Computed values

| crystal | symmetry | method | result | lab value |
|---|---|---|---|---|
| monoclinic CaSi₂O₅ | - | r2SCAN+rVV10 | B0 185 GPa | bulk modulus 178.2 GPa (titanite structure, A2/a, isothermal, high-pressure phase, K' fixed at 4, high-pressure X-ray diffraction) |
| Zn3AsTe2 | Imm2 | r2SCAN+rVV10 | calculated energy gap 0.00 eV | - |
| monoclinic Sb4 Sr11 Te5 | Cc | r2SCAN+rVV10 | density ρ 4.77 g/cm³; formation energy with respect to competing phases 40 meV/atom; atomization energy per atom 3.86 eV per atom | - |
| trigonal Li1 S16 Tl1 Zn14 | P3m1 | r2SCANh | net magnetization 0.00 Bohr magnetons per atom | - |